DFT results

Within RPBE//rev-vdW-DF2, the loss of one H atom from adsorbed CCHCHC(O)CHC to the Mo(110) surface, leaving CCHC(O)CHCC* and H* is found to have an E_TS − E_IS, with the adsorbed reactant as initial state of 0.94 eV.